DFT results

Cu4PtNb [F-43m] was studied in MS2 (remark: doubtful: it includes the strain energy of another functional's geometry), where its formation energy per atom equals -0.18 eV/atom.